First-principles data

FeSn2 (I4/mcm), (112) surface
functional: r²SCAN
work function: 4.22 eV

Zr2Ga (P63/mmc), (21-30) surface
functional: r²SCAN
work function: 3.77 eV

H₄Li₄Rh (No. 87), (001) face
functional: r²SCAN
work function: 3.01 eV

TaW₇ (No. 123), (312) face
functional: r²SCAN
work function: 4.25 eV